Simulation summary

| Formula | Symmetry | Case | Functional | Remark | Result |
|---|---|---|---|---|---|
| SnGeC6 | P-42m | pressure: 6 GPa | r2SCAN | - | computed band-gap energy 0.91 eV |
| B4AlNAs4 | R3m | - | GFN1-xTB (tight binding) | - | bulk modulus 145 GPa |
| rock-salt YS | Fm-3m | - | PBEsol | - | DOS near EF (about ±0.2 eV) 0.436 states/eV per atom; average electron speed at the Fermi level 9.030 10⁵ m/s; direction-averaged Drude plasma frequency 6.731 eV; direction-averaged resistivity scaling figure of merit (ρ0λ) 10.11 10⁻¹⁶ Ω m² |
| TaSbO5 | P1 | ordered P1 structure with 67% unlike-atom pairs | WC | doubtful: it includes the strain energy of another functional's geometry | heat of formation -1.96 eV atom⁻¹ |
| NbMoCN | P3m1 | ordered P3m1 structure with 62% unlike-atom pairs | PBEsol | doubtful: it includes the strain energy of another functional's geometry | heat of formation -0.63 eV atom⁻¹ |
| Re2O4Cl5 | P1 | - | r2SCAN | - | maximum spin magnetic moment on a single atom 0.782 μ_B |
| HfW2CN2 | P-3m1 | - | MACE-MPA-0 (machine-learned potential) | - | lowest optical phonon frequency at Γ (imaginary shown as negative) 54.87 cm-1 |
| Sn3SiGe2 | Imm2 | biaxially strained by +2% in the (001) plane, cell otherwise fixed | r2SCAN | doubtful | DOS near EF (about ±0.2 eV) 0.064 states/eV per atom |
| Si3CGe2 | Imm2 | - | PBE | - | DOS near EF (about ±0.2 eV) 0.083 states/eV per atom |
| MnNi2GaSn | Pnma | - | PBE | - | total magnetic moment per atom 0.00 μB per atom |
| Co8GeSi7 | Cm | - | LDA | - | total magnetic moment per atom 0.01 μB per atom |
| MnFeNi2 | Imm2 | - | PBEsol | - | DOS near EF (about ±0.4 eV) 1.369 states/eV per atom; maximum spin magnetic moment on a single atom 2.273 μ_B |